## Y4RuIr2 (0001) (R-3m), 15.5 Å film
r2SCAN+D3(BJ) results
γ_surf: 1.2 J/m2

## MgRh2PtB (P4/mmm), C substituting for B, 1 in 8
DFT-PBEsol results
D(E) averaged from about 0.4 eV below to about 0.4 eV above EF: 0.596 states/eV per atom

## Y2ScGe2 (P4/mbm)
SevenNet-0 (machine-learned potential) results
average volume per atom: 23 Å^3/atom

## GaVO4 (C2/m)
hybrid DFT (HSE06) results
separation of the closest pair of atoms: 1.621 angstrom

## MgInSnBi (P4mm)
PET-MAD-S 1.6 (machine-learned potential) results
formation energy: 0.0 eV/atom

## Au4Ag5In, (100)-cut slab, about 7 Å thick (on the ordered crystal's own axes), with Li for the outermost Ag
hybrid DFT (HSE06) results
work function Φ: 3.5 eV

## LaIrO5 (C2/c), N_O center (site 1 of 3), 10% N
AM05 results
D(E) averaged from about 0.4 eV below to about 0.4 eV above EF: 0.520 states/eV per atom
spin polarization ratio near the Fermi energy: 11.10 %
total spin moment ms of the cell: 1.008 μB
maximum atom-resolved spin moment: 0.170 μB

## Ba6IrPt2 (R-3), Co_Ir center, 1 in 4
DFT-PBEsol results
substitution energy E_sub: 1.5 eV

## Co3Ni4Cu (P4mm), Pt_Ni center (next to 4 Cu and 8 Ni), 12.5% Pt
DFT (r2SCAN) results
D(E) averaged from about 0.4 eV below to about 0.4 eV above EF: 0.911 states/eV per atom
spin polarization ratio near the Fermi energy: -67.37 %
total spin moment ms of the cell: 16.56 μB
maximum atom-resolved spin moment: 1.986 μB

## HfZrO4 (Pmn21)
DFT (r2SCAN) results
calculated bandgap: 3.7 eV

## K2RuBr6 (001) (C2/m), 11.8 Å film
r2SCAN+D3(BJ) results
maximum atom-resolved spin moment: 1.500 μB

## Cd3ZnSSe3 (Amm2), Sb_Zn center, 1 in 4
hybrid DFT (HSE06) results
substitution energy E_sub: 3.3 eV

## PuH2 (Fm-3m), La_Pu center, 1 in 8
hybrid DFT (HSE06) results
remark: not the ground state
D(E) averaged from about 0.4 eV below to about 0.4 eV above EF: 0.210 states/eV per atom
spin polarization ratio near the Fermi energy: 5.14 %
total spin moment ms of the cell: 36.89 μB
maximum atom-resolved spin moment: 4.508 μB

## CaZn2GaSi, (100)-cut slab, about 8 Å thick (on the ordered crystal's own axes)
DFT-PBEsol results
lattice constant a: 4.034 angstrom
b-axis length: 11.01 angstrom
average nearest-neighbour interatomic distance: 2.640 angstrom
separation of the outermost nuclei along the surface normal: 6.577 angstrom

## RuBiPb (Fdd2)
r2SCAN+rVV10+SOC results
average volume per atom: 24 Å^3/atom

## Na2MnSiSe4 (P-4), V_Na^{0} center (site 1 of 3), 32-atom cell
PBEsol+DMFT results
long-time d-shell moment in the paramagnet (maximum over sites): 4.805 μB
maximum equal-time d-shell moment: 4.826 μB

## Mg4Sc3Ag (P4/mmm), Ti_Sc center (14-fold site), 1 in 12
r2SCAN+D3(BJ)-ATM results
spin polarization ratio near the Fermi energy: 6.07 %
total spin moment ms of the cell: 1.419 μB
maximum atom-resolved spin moment: 1.594 μB

## ScMo2Al4 (I4/mmm), C_i^{0} center, 28-atom cell
AM05 results
D(E) averaged from about 0.4 eV below to about 0.4 eV above EF: 0.461 states/eV per atom

## CaPtAl (Pnma)
PET-OMat-S (machine-learned potential) results
formation energy: -1.0 eV/atom

## PtTe5 (100) (P2/m), 20.4 Å film
r2SCAN+SOC results
D(E) averaged from about 0.2 eV below to about 0.2 eV above EF: 0.396 states/eV per atom

## Cd2ZnS2Te (010) (Imm2), 8.4 Å film
hybrid DFT (HSE06) results
average nearest-neighbour interatomic distance: 2.476 angstrom
z_max − z_min of the slab's atomic positions: 6.865 angstrom
separation of the closest pair of atoms: 2.341 angstrom

## Ga7AlN5As3 (P1), Cd_Ga center (site 7 of 7), 1 in 14
hybrid DFT (HSE06) results
remark: doubtful
substitution energy E_sub: -0.2 eV

## Mg2Pb3S3Se2 (11-20) (R-3m), 4.0 Å film
hybrid DFT (HSE06) results
average nearest-neighbour interatomic distance: 2.575 angstrom
z_max − z_min of the slab's atomic positions: 2.116 angstrom
separation of the closest pair of atoms: 2.459 angstrom

## Pt3AgCu8, (001) film, about 13 Å thick ({111} on the underlying cubic axes), with Ni for the outermost Cu
DFT (r2SCAN) results
net magnetic moment μ: 0.2 μB per atom

## Nb3VCu8 (C2/m)
DFT (r2SCAN) results
D(E) averaged from about 0.4 eV below to about 0.4 eV above EF: 0.561 states/eV per atom
formation energy referenced to the Immm phases of NbCu2 and VCu2: 0.596 meV atom⁻¹

## Ba2InPbP, (010) film, about 10 Å thick (on the ordered crystal's own axes), with Al for the outermost In
DFT-PBEsol results
average nearest-neighbour interatomic distance: 2.775 angstrom
separation of the outermost nuclei along the surface normal: 7.580 angstrom
dNN between a substituted site and the rest of the film: 2.290 angstrom

## Cs2BaThS4 (P2/m), As substituting for S (next to 1 Th), 25% As
PBEsol+SOC results
remark: doubtful: the moment doesn't fit the electron count, so bands are partly filled on this k-mesh
total spin moment ms of the cell: 0.584 μB
maximum atom-resolved spin moment: 0.191 μB
maximum on-site orbital magnetic moment (absolute value): 0.024 μB

## Fe2Ni7 (P-31m), (0001) surface, 18.1 Å film
DFT (r2SCAN) results
γ_surf: 2.0 J/m2

## Bi4SeTe5 (Imm2)
DFT-PBEsol results
D(E) averaged from about 0.4 eV below to about 0.4 eV above EF: 0.612 states/eV per atom

## ZrCoC (P-62m), neutral C vacancy (9-fold site), 27-atom cell, from the pure elements
r2SCAN+rVV10 results
remark: doubtful: it includes the strain energy of another functional's geometry
E_f: 2.2 eV

## In6P5As (C2)
hybrid DFT (HSE06) results
calculated maximum gap around the Fermi energy: 1.177 eV
calculated E_gap (HOMO-LUMO): 1.177 eV

## Cd2Zn2S3Te (R3m)
DFT-PBEsol results
average volume per atom: 24 Å^3/atom